compound, system, theory, "rhenium-chlorine distance in the transition-state geometry, for the bond that forms [Å]", "Re–Cl distance at the saddle point, shorter of two bonds broken by the reaction [Å]", "Re–Cl distance at the saddle point, longer of two bonds broken by the reaction [Å]", lower bound on the imaginary frequency of the transition state [cm-1]
Re(0001) with a terrace Cl density of 1.0 per nm², "etch step *ReCl3 + *Cl → ReCl4(g) (the Re is an adatom, and takes Cl from the terrace), cell area 1.05 nm²", r2SCAN+rVV10, 2.70, 2.80, 3.98, 37